Task: estimate the r2SCAN+rVV10 result for MgHg₂CdSe₄ [I-42m, #121].
Answer: volume 28.1 Å³/atom